Computed values

clean monoclinic ZrO₂(1̄11) slab, Mo atom (bonded to O and 4 Cl, and to O of the surface) of intact adsorbed MoOCl4, surface coverage 0.75 nm⁻²; r2SCAN ΔSCF on r2SCAN+rVV10 geometries (remark: not checked against measurements; partly dissociated, with a bond stretched by over 18%; less sure, as electrons probably drifted into a level that the hole pulls down; less sure for a transition metal in a compound); Mo 3d5/2 core-level binding energy shift ΔEB referenced to Mo coordinated by O and 4 Cl in the free MoOCl₄ molecule: -2.34 eV; molybdenum 3d5/2 shift, final-state (screening) part, relative to Mo bonded to O and 4 Cl in gaseous MoOCl₄: -1.46 eV